## B₂Nb₄SSn in P6̄m2
DFT (PBEsol) results
lowest optical phonon at the zone centre (negative if imaginary): 91.95 cm⁻¹

## Co₅NiRh₂ in R3m
SevenNet-0 (machine-learned potential) results
lowest optical phonon at the zone centre (negative if imaginary): 46.39 cm⁻¹

## Mo₄NbTa₂Ti in R3̄m
MACE-MPA-0 (machine-learned potential) results
lowest optical phonon at the zone centre (negative if imaginary): 108.9 cm⁻¹

## ZrPd2Cu in I4/mmm
PET-MAD-S 1.6 (machine-learned potential) results
lowest optical phonon at the zone centre (negative if imaginary): 132.4 cm⁻¹

## AsIn₅N₂Sb₂ in Cm
PET-MAD-S 1.6 (machine-learned potential) results
lowest optical phonon at the zone centre (negative if imaginary): 44.51 cm⁻¹

## BaRuP in P4/nmm
DFT (PBEsol) results
lowest optical phonon at the zone centre (negative if imaginary): 62.31 cm⁻¹

## NbTa₂ in P3̄m1
DFT (PBEsol) results
lowest optical phonon at the zone centre (negative if imaginary): 97.35 cm⁻¹
reflectance at 589 nm: 47.92 %
extinction coefficient at 589 nm: 2.608
refractive index at 193 nm: 1.087
extinction coefficient at 193 nm: 2.872

## Cu₄ScZr₃ in P4/mmm
DFT (PBEsol) results
lowest optical phonon at the zone centre (negative if imaginary): 62.03 cm⁻¹

## AuSn2Sb in R3m
MACE-MPA-0 (machine-learned potential) results
lowest optical phonon at the zone centre (negative if imaginary): 50.46 cm⁻¹

## Al₃CuY₂ in P3m1
PET-OMat-S (machine-learned potential) results
lowest optical phonon at the zone centre (negative if imaginary): 84.90 cm⁻¹

## Cd3Zn2Te5 in I-4m2
PET-MAD-S 1.6 (machine-learned potential) results
lowest optical phonon at the zone centre (negative if imaginary): 31.00 cm⁻¹

## In₄Sc₄Y₅ in I4/m
DFT (PBEsol) results
lowest optical phonon at the zone centre (negative if imaginary): 43.82 cm⁻¹

## CaO₄Y in Cm
MACE-MPA-0 (machine-learned potential) results
lowest optical phonon at the zone centre (negative if imaginary): 128.8 cm⁻¹

## C₇Ta₆W in C2/m
SevenNet-0 (machine-learned potential) results
lowest optical phonon at the zone centre (negative if imaginary): 63.83 cm⁻¹

## Ga₂IrZr in Cmcm
PET-OMAD-S (machine-learned potential) results
lowest optical phonon at the zone centre (negative if imaginary): 85.16 cm⁻¹

## CaMnNiP2 in I-4m2
DFT-LDA results
lowest optical phonon at the zone centre (negative if imaginary): 203.5 cm⁻¹